Calculated properties

formula & symmetry & case & method & result \\
\hline
Pd3Au3Zn2Al4 & P1, No. 1 & (001) facet & the study of adsorption in BEEF-vdW (on RPBE's structures) & standard deviation of the hydrogen adsorption energy over the BEEF-vdW ensemble 0.09 eV; standard deviation σ_BEEF of the binding energy of adsorbed CO 0.15 eV; BEEF-vdW ensemble uncertainty in the adsorption energy difference between H and CO 0.08 eV \\
Zr5Sb3N & P63/mcm, No. 193 & (11-22) facet, slab: large & the study of adsorption in BEEF-vdW (on RPBE's structures) & standard deviation of the hydrogen adsorption energy over the BEEF-vdW ensemble 0.08 eV \\
Hf5ZrS8 & Pm & (101) surface & the study of adsorption in BEEF-vdW (on RPBE's structures) & standard deviation of the hydrogen adsorption energy over the BEEF-vdW ensemble 0.13 eV \\
NbGeAs & P4/nmm & (001) surface, slab: large & the study of adsorption in BEEF-vdW (on RPBE's structures) & standard deviation of the hydrogen adsorption energy over the BEEF-vdW ensemble 0.08 eV \\
MgPd2Pb & I4/mmm, No. 139 & (114) facet, slab: large & the study of adsorption in BEEF-vdW (on RPBE's structures) & standard deviation of the hydrogen adsorption energy over the BEEF-vdW ensemble 0.10 eV; standard deviation σ_BEEF of the binding energy of adsorbed CO 0.12 eV; BEEF-vdW ensemble uncertainty in the adsorption energy difference between H and CO 0.06 eV \\
BiPtTe & P-3m1, No. 164 & (0001) facet & the study of adsorption in BEEF-vdW (on RPBE's structures) & standard deviation of the hydrogen adsorption energy over the BEEF-vdW ensemble 0.15 eV \\
HfZr4N4 & I4/m & (001) surface & the study of adsorption in BEEF-vdW (on RPBE's structures) & standard deviation of the hydrogen adsorption energy over the BEEF-vdW ensemble 0.13 eV; standard deviation σ_BEEF of the binding energy of adsorbed OH 0.29 eV; BEEF-vdW ensemble uncertainty in the adsorption energy difference between H and OH 0.19 eV \\
ScTa2C3 & P-3m1 & (01-12) surface, slab: large & the study of adsorption in BEEF-vdW (on RPBE's structures) & standard deviation of the hydrogen adsorption energy over the BEEF-vdW ensemble 0.10 eV \\